First-principles data

r2SCAN+D3(BJ) predicts that a neutral Te monovacancy (V_Te) in hexagonal Ga₂TeSe (space group P-6m2, #187) (32-atom simulation cell, with respect to the elemental phases) (remark: doubtful) has a formation energy E_f of 2.62 eV.
HSE06@PBE predicts that a neutral Si-on-Ge antisite defect (Si_Ge) in orthorhombic SiGeO₄ (space group Cmmm, #65) (biaxial ε_∥ = -2.25% on (001) ≡ {001}_tet, 24 atoms/cell) has a calculated maximum bandgap in the neighbourhood of the Fermi energy of 5.447 eV and a calculated HOMO-LUMO energy gap ΔE_HL of 5.447 eV.